Computed values

With Boltzmann equation in r2SCAN, we obtain for CdMn4Se8 [F-43m] (temperature: 300) a r2SCAN average phonon linewidth-to-frequency ratio at 300 K of 1.7 %.